Calculated properties

Formula & Symmetry & Method & Remark & Result \\
\hline
LaSbAs & P-6m2 & DFT-HSE06 & - & calculated band gap 0.00 eV \\
wolframite-type gallium orthoniobate & - & SevenNet-l3i5 (machine-learned potential) & without LO-TO splitting & highest zone-center phonon frequency 775 cm⁻¹ \\